Computed values

Ca3Pd4Bi2 (001) surface (#12), 8.9 Å film by r2SCAN -> density of states within about 0.2 eV of the Fermi level 0.316 states/eV per atom
WMo9 (110) surface (#123), 4.4 Å film by HSE12 (remark: doubtful: it includes the strain energy of another functional's geometry) -> surface energy 3.25 J/m²
Cs2Rb4Au6Sb3As (#6) by LDA -> calculated band gap 1.04 eV
SrCa2Pd2 (#127) by r2SCAN -> formation energy -0.54 eV per atom
TiSn4S5Se5, phosphorus substituting for sulfur (P_S) (site 1 of 5) in a sheet, 1 in 10 by HSE03 -> calculated widest gap near the Fermi level 0.557 eV, calculated gap between filled and empty levels 0.000 eV
FrYPo2 (#194) by MS0 -> calculated widest gap near the Fermi level 1.417 eV, calculated gap between filled and empty levels 1.417 eV
NaHgBiF6 (#143), neutral native fluorine interstitial (F_i), 27-atom cell by r2SCAN -> net spin moment of the cell 1 μB, largest spin moment on one atom 0.653 μB
Sc5Al3 (100) surface (#139), 8.7 Å film by HSE06 (remark: doubtful: it includes the strain energy of another functional's geometry) -> surface energy 1.30 J/m²
YSc2Hf3Ir6 (#71) by r2SCAN+SOC -> formation energy -0.99 eV per atom
Nb5Se4 (#87) by MACE-MPA-0 (machine-learned potential) -> formation energy -0.72 eV per atom
KNaRu2O6 (001) surface (#15), 13.7 Å film by HSE06 (remark: not the ground state; doubtful: the cells may be in different spin or electronic states, so their differences needn't come from the stated change) -> ionization energy 6.06 eV
HfAuAl (#216), neutral hafnium antisite on the aluminum site (Hf_Al), 48-atom cell by r2SCAN -> net spin moment of the cell 1 μB, largest spin moment on one atom 0.399 μB
WAlO4 (#65), scandium substituting for tungsten (Sc_W), 1 in 4 by PBEsol -> substitution energy -3.13 eV
Cs2Po5 (#12) by vdW-DF-C09 (remark: doubtful: it includes the strain energy of another functional's geometry) -> formation energy -0.56 eV per atom
stishovite (SiO2), (100) slab, 10.5 Å film by r2SCAN -> ionization energy 9.04 eV; vs lab value: SiO2 (amorphous): ionisation energy = 9.4 eV
Cs4Au2AsSb (Amm2), neutral As-on-Sb antisite, 32-atom cell by HSE06 -> mean outward shift of the defect site's first shell of neighbours -0.276 Å, largest shift of a host atom 0.278 Å